Task: estimate the MACE-MPA-0 (machine-learned potential) result for a rhenium atom occupying a manganese lattice site (Re_Mn) in Fe2 Mn1 Si1 (space group Fm-3m) (site fraction 1/8).
Answer: substitution energy 1.08 eV

Q: What does r2SCAN+D3(BJ) give for an indium atom occupying a scandium lattice site (In_Sc) in S6 Sb3 Sc1 (space group P21/m) (site fraction 1/4)?
A: The substitution energy is 4.19 eV.

Task: estimate the MACE-MPA-0+D3(BJ) (machine-learned potential) result for a phosphorus atom occupying a selenium lattice site (P_Se) (site 1 of 2) in Hg3 Se4 Tl2 (space group C2/c) (site fraction 1/16).
Answer: substitution energy 1.29 eV

Q: What does r2SCAN+D3(BJ)-ATM give for a germanium atom occupying a copper lattice site (Ge_Cu) in Al1 Cu1 Pt2 (space group P4/mmm) (site fraction 1/8)?
A: The substitution energy is 0.54 eV.

Q: What does DFT-HSE06 give for C substituting for N (site 1 of 2) in HfNb4MoN6 (space group R3) (1 in 24) (remark: doubtful: it includes the strain energy of another functional's geometry)?
A: The substitution energy is 1.26 eV.

Task: estimate the DFT-PBEsol result for S substituting for O (site 1 of 2) in NaLa2TaO6 (space group R3) (1 in 24).
Answer: substitution energy 3.34 eV

Q: What does MACE-MPA-0 (machine-learned potential) give for an antimony atom occupying a sulfur lattice site (Sb_S) in Nb2 S1 Te7 W2 (space group P3m1) (site fraction 1/4) (remark: doubtful: it includes the strain energy of another functional's geometry)?
A: The substitution energy is 1.66 eV.

Q: What does PET-OMat-S (machine-learned potential) give for a carbon atom occupying a phosphorus lattice site (C_P) in La1 P1 Pt2 Sn1 (space group Cmme) (site fraction 1/6)?
A: The substitution energy is 3.40 eV.

Q: What does DFT-PBEsol give for Se substituting for C in Mg2C (space group Fm-3m) (1 in 16)?
A: The substitution energy is -0.57 eV.

Task: estimate the SOGGA11 result for a gold atom occupying a phosphorus lattice site (Au_P) in chalcopyrite-type CuPN2 (site fraction 1/8) (remark: doubtful: it includes the strain energy of another functional's geometry).
Answer: substitution energy 6.65 eV

Q: What does DFT-r2SCAN give for a nitrogen atom occupying an oxygen lattice site (N_O) (4-fold site) in Li2 O4 Rb2 Th1 (space group C2/m) (site fraction 1/16)?
A: The substitution energy is 5.35 eV.

Q: What does optB88-vdW give for As substituting for Sn (4-fold site) in La2Rh4GaSn3 (space group C222) (1 in 9) (remark: doubtful: it includes the strain energy of another functional's geometry)?
A: The substitution energy is -1.09 eV.

Task: estimate the N12 result for P substituting for Te in Sc3As2Te (space group P63/mmc) (1 in 8) (remark: doubtful: it includes the strain energy of another functional's geometry).
Answer: substitution energy 0.14 eV

Task: estimate the r2SCAN+SOC result for a germanium atom occupying an indium lattice site (Ge_In) in Cu1 Hg2 In1 S4 (space group Pmn21) (site fraction 1/4).
Answer: substitution energy 1.91 eV

Task: estimate the DFT-PBEsol result for Cd substituting for Pt in L12 Fe3Pt (space group Pm-3m) (1 in 8).
Answer: substitution energy 1.42 eV

Task: estimate the DFT-PBEsol result for a zinc atom occupying an aluminum lattice site (Zn_Al) in Al2 Ga1 Hf1 (space group I4/mmm) (site fraction 1/18).
Answer: substitution energy 0.52 eV